Crystal & Space group & System & Theory & Remark & Result \\
\hline
LaYIrGa & - & slab model of the (010) surface, ~10 Å thick, indexed on the ordered crystal's axes, outermost Ga replaced by Al & DFT-r2SCAN & - & DOS near EF (about ±0.2 eV) 0.790 states/eV per atom \\
(100) UBC surface & Cmcm, no. 63 & t_film = 7.2 Å & DFT-HSE06 & - & DOS near EF (about ±0.2 eV) 0.669 states/eV per atom \\
(100) CaSn₄Se₆ surface & Cmm2, no. 35 & t_film = 8.7 Å & rMS-RPBEl & - & DOS near EF (about ±0.2 eV) 0.367 states/eV per atom \\
CaMg3Zn & P21/m & - & OFR2 & - & DOS near EF (about ±0.2 eV) 0.507 states/eV per atom \\
(010) CrIrNi surface & P2₁/m, no. 11 & t_film = 4.2 Å & TM & - & DOS near EF (about ±0.2 eV) 1.169 states/eV per atom \\
Nb₄RhPt₃ & P4/mmm, no. 123 & - & rev-vdW-DF2 & - & DOS near EF (about ±0.2 eV) 0.711 states/eV per atom \\
Cs2TlMnCl6 & Fm-3m & (110) surface, 14.9 Å film & DFT-PBEsol & - & DOS near EF (about ±0.2 eV) 0.193 states/eV per atom; DOS spin polarization near EF 100 %; highest spin magnetic moment among all atomic sites 3.962 μB \\
RhPd & P3m1, no. 156 & - & N12-SX & - & DOS near EF (about ±0.2 eV) 0.991 states/eV per atom; mean carrier speed at the Fermi energy 4.816 10⁵ m/s \\
Ru4CuAl5 & - & (110) film, about 9 Å thick ({310} on the underlying cubic axes), with Pt for the outermost Ru & DFT-PBEsol & - & DOS near EF (about ±0.2 eV) 0.463 states/eV per atom \\
LaYInGa & P4mm & (110) surface, 13.0 Å film & DFT-PBEsol & - & DOS near EF (about ±0.2 eV) 0.765 states/eV per atom \\
Sc3Zr & P4/mmm & (110) surface, 11.3 Å film & DFT (LDA) & - & DOS near EF (about ±0.2 eV) 1.947 states/eV per atom \\
(010) HfNb₁₁ surface & Cmmm, no. 65 & t_film = 20.9 Å & HSE12s & - & DOS near EF (about ±0.2 eV) 1.169 states/eV per atom \\
YbHg2 & - & (11-20) film, about 10 Å thick & DFT-PBEsol & doubtful & DOS near EF (about ±0.2 eV) 1.360 states/eV per atom \\
(100) PrTiGe surface & P4/nmm, no. 129 & t_film = 8.0 Å & DFT-PBEsol & doubtful & DOS near EF (about ±0.2 eV) 2.588 states/eV per atom \\
(101) Ca₄PdAg surface & P4/mcc, no. 124 & t_film = 9.5 Å & DFT (LDA) & - & DOS near EF (about ±0.2 eV) 0.680 states/eV per atom \\
PtPd2Te3Se3 & R3 & sheet, 2 layers & r2SCAN+rVV10 & doubtful & DOS near EF (about ±0.2 eV) 0.227 states/eV per atom \\
Hf₂Zr₃Rh₃ & Immm, no. 71 & - & DFT-r2SCAN & - & DOS near EF (about ±0.2 eV) 0.835 states/eV per atom \\
(100) Nb₅Au surface & Cmmm, no. 65 & t_film = 6.9 Å & DFT-PBEsol & - & DOS near EF (about ±0.2 eV) 1.267 states/eV per atom \\
NiCu2Al2 & - & (0001) film, about 10 Å thick (on the ordered crystal's own axes), with Mn for the outermost Al & DFT-HSE06 & doubtful: the run may have ended in a false, metastable or unconverged electronic or spin state & DOS near EF (about ±0.2 eV) 0.326 states/eV per atom; DOS spin polarization near EF -22.34 % \\
ScAlGe & I4/mmm, no. 139 & - & DFT (LDA) & - & DOS near EF (about ±0.2 eV) 0.423 states/eV per atom \\
(101̄0) Sc₃Ru₃BP₂ surface & P6̄2m, no. 189 & t_film = 11.3 Å & HSE12s & - & DOS near EF (about ±0.2 eV) 0.299 states/eV per atom \\
(110) MgRhCoSi surface & F4̄3m, no. 216 & t_film = 4.1 Å & vdW-DF3-opt2 & - & DOS near EF (about ±0.2 eV) 0.895 states/eV per atom \\
(001) ZrCrB surface & P4/nmm, no. 129 & t_film = 13.4 Å & DFT-HSE06 & - & DOS near EF (about ±0.2 eV) 0.386 states/eV per atom \\
Ti₂W₃ & - & slab model of the (0001) surface, film thickness ~9 Å, {111}-oriented with respect to the parent cubic axes & DFT (LDA) & - & DOS near EF (about ±0.2 eV) 1.271 states/eV per atom \\
LaPtRhGe2 & - & (100) film, about 8 Å thick (on the ordered crystal's own axes), with Ir for the outermost Pt & optB88-vdW & - & DOS near EF (about ±0.2 eV) 0.552 states/eV per atom \\
(110) RhNi₃Si₂ surface & Pmc2₁, no. 26 & t_film = 9.6 Å & optPBE-vdW & - & DOS near EF (about ±0.2 eV) 0.547 states/eV per atom \\
Al & - & slab model of the (101̄1) surface, thickness: approx. 11 Å & DFT-HSE06 & - & DOS near EF (about ±0.2 eV) 0.424 states/eV per atom \\
LaZn₂GaAl & - & slab model of the (100) surface, ~10 Å thick ({100} of the parent tetragonal lattice), outermost Al replaced by Pb & DFT-r2SCAN & - & DOS near EF (about ±0.2 eV) 0.457 states/eV per atom \\
MgCuAs & P3m1, no. 156 & - & DFT-PBEsol & - & DOS near EF (about ±0.2 eV) 0.141 states/eV per atom \\
Ti6Ni7 & R-3m & (10-11) surface, 8.1 Å film & r2SCAN+rVV10 & - & DOS near EF (about ±0.2 eV) 1.079 states/eV per atom; DOS spin polarization near EF 10.65 %; highest spin magnetic moment among all atomic sites 0.921 μB \\
(100) SrRuSb₂ surface & P4/nmm, no. 129 & t_film = 8.7 Å & v2-sregTM & - & DOS near EF (about ±0.2 eV) 0.896 states/eV per atom \\
Co₂Se₃ & - & slab model of the (0001) surface, thickness: approx. 10 Å & MVS & doubtful: the cells may differ in a second way, such as a distortion that only some of them made, so their differences needn't come from the stated change & DOS near EF (about ±0.2 eV) 0.690 states/eV per atom \\